Computed values

We ran r2SCAN+rVV10 on a lone Au adatom on stepped Pt(111) at the B step (triangular microfacet) (remark: the slab's magnetism may be an artefact) and found that its total-energy difference, adatom at the base of the step minus adatom on the terrace is -0.728 eV.